First-principles data

compound, symmetry, theory, result
C18H20N2Se2, P-1, r2SCAN+rVV10, mean Bader basin volume V_Bader of C 10.3 Å^3; mean Bader basin volume V_Bader of H 6.6 Å^3; mean Bader basin volume V_Bader of N 14.8 Å^3; mean Bader basin volume V_Bader of Se 26.9 Å^3
Sn3Pd2IrY3, P-62m, r2SCAN, mean Bader basin volume V_Bader of Y 15.6 Å^3; mean Bader basin volume V_Bader of Ir 24.1 Å^3; mean Bader basin volume V_Bader of Pd 26.1 Å^3; mean Bader basin volume V_Bader of Sn 23.6 Å^3
CoWP, P-62m, r2SCAN, mean Bader basin volume V_Bader of W 13.3 Å^3; mean Bader basin volume V_Bader of Co 9.9 Å^3; mean Bader basin volume V_Bader of P 12.8 Å^3
RhMg8, I4/mmm, r2SCAN, mean Bader basin volume V_Bader of Mg 13.2 Å^3; mean Bader basin volume V_Bader of Rh 62.7 Å^3
CaAg2Ge2, I4/mmm, r2SCAN, mean Bader basin volume V_Bader of Ca 14.7 Å^3; mean Bader basin volume V_Bader of Ag 20.9 Å^3; mean Bader basin volume V_Bader of Ge 22.7 Å^3
GaCoO3, R-3, r2SCAN+U, mean Bader basin volume V_Bader of Co 7.2 Å^3; mean Bader basin volume V_Bader of Ga 7.1 Å^3; mean Bader basin volume V_Bader of O 10.4 Å^3
Sn3AgPd4La2, P-4m2, r2SCAN, mean Bader basin volume V_Bader of La 23.5 Å^3; mean Bader basin volume V_Bader of Pd 22.4 Å^3; mean Bader basin volume V_Bader of Ag 20.2 Å^3; mean Bader basin volume V_Bader of Sn 22.5 Å^3
Ga2Pd4FeMn, P4/mmm, r2SCAN, mean Bader basin volume V_Bader of Mn 10.8 Å^3; mean Bader basin volume V_Bader of Fe 10.8 Å^3; mean Bader basin volume V_Bader of Pd 17.1 Å^3; mean Bader basin volume V_Bader of Ga 12.5 Å^3
LiSbB2O6, P21/c, r2SCAN, mean Bader basin volume V_Bader of Li 3.3 Å^3; mean Bader basin volume V_Bader of Sb 8.6 Å^3; mean Bader basin volume V_Bader of B 1.4 Å^3; mean Bader basin volume V_Bader of O 13.9 Å^3
C14H10N8S2, P-1, r2SCAN+rVV10, mean Bader basin volume V_Bader of C 10.3 Å^3; mean Bader basin volume V_Bader of H 6.4 Å^3; mean Bader basin volume V_Bader of N 13.0 Å^3; mean Bader basin volume V_Bader of S 24.0 Å^3
Al2Zn3Ag7, P-1, r2SCAN, mean Bader basin volume V_Bader of Ag 19.3 Å^3; mean Bader basin volume V_Bader of Zn 14.2 Å^3; mean Bader basin volume V_Bader of Al 10.9 Å^3
Ca4LaGa5, P4/mmm, r2SCAN, mean Bader basin volume V_Bader of Ca 14.8 Å^3; mean Bader basin volume V_Bader of La 24.7 Å^3; mean Bader basin volume V_Bader of Ga 32.8 Å^3